Calculated properties

At the r2SCAN+rVV10 level, a substitutional Na impurity at the Zn site (NaZn) in tetragonal MgZnSe$_{2}$ [P$\bar{4}$m2, no. 115] (an ordered alloy) shows a closest sodium–selenium distance, charge state 0 of 2.69 Å and a sodium displacement from the lattice site in the 0 charge state of 0.03 Å.